Computed values

Q: What does r²SCAN give for the (101) surface plane of CaPtSn$_{2}$ in Immm?
A: The work function is 3.49 eV.

Task: estimate the GGA-PBEsol result for the (111) surface plane of ScPt$_{5}$Si in P4/mmm.
Answer: work function 4.99 eV

Q: What does r²SCAN give for the (0001) surface of GaNb3O6 in P63/mcm?
A: The work function is 5.35 eV.

Task: estimate the r²SCAN result for the (110) surface plane of Ni$_{2}$PtGa$_{3}$ in P2$_{1}$2$_{1}$2$_{1}$ (spin-paired calculation).
Answer: work function 4.75 eV

Task: estimate the r²SCAN result for the (010) surface of Zr2TaC2 in C2/c.
Answer: work function 2.64 eV

Task: estimate the r²SCAN result for the (01$\bar{1}$6) surface plane of Ac$_{3}$O$_{4}$ in P$\bar{3}$m1.
Answer: work function 2.41 eV

Task: estimate the r²SCAN result for the (111) surface plane of La$_{2}$Cu$_{2}$Pb in Cmmm.
Answer: work function 3.37 eV

Task: estimate the r2SCAN+rVV10 result for the (107) surface plane of Ta$_{2}$WAu$_{2}$ in I4/mmm.
Answer: work function 4.82 eV

Task: estimate the r²SCAN result for the (210) surface plane of MnFe$_{6}$Si in Pm$\bar{3}$.
Answer: work function 4.51 eV

Task: estimate the r²SCAN result for the (10-10) surface of Cu3Sn in P63/mmc.
Answer: work function 4.48 eV

Q: What does r²SCAN give for the (100) surface plane of NbMoO$_{4}$ in I4$_{1}$md?
A: The work function is 5.17 eV.

Task: estimate the r²SCAN result for the (110) surface plane of Mg$_{3}$GeN in Pm$\bar{3}$m.
Answer: work function 3.24 eV

Task: estimate the GGA-PBEsol result for the (11$\bar{2}$1) surface plane of Ni$_{2}$TaSi in P6$_{3}$/mmc (spin-paired calculation).
Answer: work function 4.58 eV

Q: What does r²SCAN give for the (001) surface plane of CuInPb$_{2}$ in P4/nmm?
A: The work function is 3.86 eV.

Task: estimate the r²SCAN result for the (105) surface plane of YHf$_{2}$Ir$_{2}$ in I4/mmm.
Answer: work function 3.41 eV

Task: estimate the r²SCAN result for the (101) surface plane of HfIrGe in Pnma.
Answer: work function 3.98 eV